Calculated properties

Task: estimate the rVV10 result for a nanosheet of HfSnPtS₆ in No. 149 (4L).
Answer: valence band maximum below the vacuum level 6.49 eV

Q: What does r²SCAN+D3(BJ) give for the (100) surface plane of CuNb₂O₆ in No. 2 (10.9 Å thick) (remark: not the ground state)?
A: The valence band maximum below the vacuum level is 6.36 eV.

Q: What does rev-vdW-DF2 give for a nanosheet of Hf₂ZrTi₂S₁₀ in No. 12 (2L)?
A: The valence band maximum below the vacuum level is 6.27 eV.

Q: What does LDA give for the (010) surface plane of PbSnSSe in No. 8 (10.6 Å thick)?
A: The valence band maximum below the vacuum level is 5.04 eV.

Task: estimate the r²SCAN result for the (112̄0) surface plane of ZnAlAsS in No. 160 (9.8 Å thick).
Answer: valence band maximum below the vacuum level 5.81 eV

Task: estimate the HISS result for the (110) surface plane of pyrite-type MgO₂ (5.1 Å thick).
Answer: valence band maximum below the vacuum level 6.46 eV

Task: estimate the GGA-PBEsol result for the (010) surface plane of Cd₄ZnS₄Se in No. 44 (8.1 Å thick).
Answer: valence band maximum below the vacuum level 5.81 eV

Task: estimate the HISS result for a nanosheet of CrPS₃Te in No. 12 (1-layer-thick film).
Answer: valence band maximum below the vacuum level 6.94 eV

Task: estimate the GGA-PBEsol result for the (112̄0) surface plane of TlSbTeO₆ in No. 149 (10.6 Å thick).
Answer: valence band maximum below the vacuum level 7.20 eV

Task: estimate the r²SCAN+rVV10 result for the (101) surface of Rb2PdBr4Cl2 in I4/mmm (17.6 Å film).
Answer: valence band maximum below the vacuum level 6.31 eV

Q: What does r²SCAN give for the (100) surface plane of RbNaS in No. 129 (7.0 Å thick)?
A: The valence band maximum below the vacuum level is 3.81 eV.

Task: estimate the HSE06@PBE result for the (010) surface plane of LiC₂HO₂ in No. 2 (14.1 Å thick).
Answer: valence band maximum below the vacuum level 7.30 eV